Computed values

## YZrIn2 (space group P4/mmm)
DFT-r2SCAN results
Y 4d projected DOS at the Fermi level (states/eV per Y atom): 0.76
Zr 4d projected DOS at the Fermi level (states/eV per Zr atom): 1.15
In 5s projected DOS at the Fermi level (states/eV per In atom): 0.039
In 5p projected DOS at the Fermi level (states/eV per In atom): 0.24

## YZr2Zn6 (space group P6/mmm)
DFT-r2SCAN results
main component Vzz of the EFG tensor at Zn: 6.07 ×10²¹ V/m²
Zn quadrupolar asymmetry parameter ηQ: 0.13
magnitude of the Zn quadrupole coupling constant: 17.9 MHz
maximum zinc nuclear quadrupole resonance (NQR) frequency: 5.36 MHz

## Pu2RuPb (space group P4/mmm)
DFT-r2SCAN results
interband ε2 at 3 eV: 18
interband ε2 at 5 eV: 11

## Au3InGaSn (space group P2_1/m)
DFT-r2SCAN results
N(EF) including spin-orbit coupling: 0.30 per eV per atom

## BeTe (space group F-43m)
DFT-r2SCAN results
shear elastic modulus: 42.7 GPa
Young modulus: 103 GPa
Poisson's ratio (μ): 0.21
ρ: 5.01 g/cm³
incompressibility K: 59.3 GPa
universal anisotropy factor AU: 0.31
expt.: density 5.09 g/cm³ (zincblende, calculated density), bulk modulus 66.8 GPa

## La8RhGa2 (space group C2/m)
DFT-r2SCAN results
interband ε2 at 0.5 eV: 91
interband ε2 at 0.75 eV: 54
interband ε2 at 1 eV: 44
interband ε2 at 1.25 eV: 39
interband ε2 at 1.5 eV: 35
interband ε2 at 2 eV: 25

## La2NiBeI (space group P-6m2)
r2SCAN+rVV10 results
average imaginary part of the interband relative permittivity (800–2500 nm): 30

## V3Cr2Ru3 (space group Immm)
DFT-r2SCAN results
mean atoms-in-molecules (AIM) charge on V: 1.00 e
mean atoms-in-molecules (AIM) charge on Cr: 0.19 e
mean atoms-in-molecules (AIM) charge on Ru: -1.13 e

## CrSnF4 (space group C2/c)
r2SCAN+U shifted to the HSE06 gap results
real part of the refractive index for E ∥ b at 589 nm: 1.78
real part of the refractive index at 589 nm with the electric field 32° off the a axis: 1.79
589 nm refractive index for polarization 11° off the c-axis: 1.90

## PtAu2Sn4 (space group C2/m)
DFT-r2SCAN results
nearest-neighbour bond length d(Pt–Sn): 2.72 Å
nearest-neighbour bond length d(Au–Sn): 2.75 Å

## lithium magnesium alanate (space group P2_1/c)
DFT-r2SCAN results
C46: -0.6 GPa

## Y4SbSe3 (space group I4/mmm)
r2SCAN+rVV10 results
occupied Se 4p band center relative to the Fermi level: -5.15 eV

## iron diantimonide (space group Pnnm)
DFT-r2SCAN results
magnetization: 0.076 T
Fermi-level spin polarization: 21 %

## UCdBi2 (space group P4/mmm)
r2SCAN+rVV10 results
per-atom electron population of the occupied U(6d) states: 2.7
per-atom electron population of the occupied U(5f) states: 3.1
occupied U 5f band center relative to the Fermi level: -0.53 eV
per-atom electron population of the occupied Cd(4d) states: 10
occupied Cd 4d band center relative to the Fermi level: -9.23 eV
per-atom electron population of the occupied Bi(6s) states: 1.7

## LaBi2TaO7 (space group Imma)
DFT-r2SCAN results
main component Vzz of the EFG tensor at La: 25.9 ×10²¹ V/m²
La quadrupolar asymmetry parameter ηQ: 0.45
magnitude of the La quadrupole coupling constant: 129 MHz
maximum lanthanum nuclear quadrupole resonance (NQR) frequency: 27.0 MHz
main component Vzz of the EFG tensor at Ta: 14.6 ×10²¹ V/m²
Ta quadrupolar asymmetry parameter ηQ: 0.08

## La2Pt4Ga3Sn (space group P-4m2)
DFT-r2SCAN results
optical absorption per unit volume of a small spherical particle in water between 400 and 700 nm: 24 μm²/μm³
optical absorption per unit volume of a small spherical particle in water between 700 and 1350 nm: 5.5 μm²/μm³